Calculated properties

With r²SCAN, we obtain for the (11-21)[1-100] symmetric tilt grain boundary in hcp Ti (pulled along its normal at 0 K with the lateral lattice held, 36-site bicrystal 5.1 Å across at its narrowest with boundaries 13 Å apart, 450 eV cutoff, strain counted from the clean bicrystal's length) (remark: a lower structure of the boundary may exist; the cell's two boundaries interact) a distance between the Ti-Ti neighbours that the load stretches most (at the highest stress) of 3.91 Å, a radius of the largest void, to the nearest nucleus (at the highest stress) of 2.1 Å and a largest lateral slip between neighbouring atoms (at the highest stress) of 0.7 Å.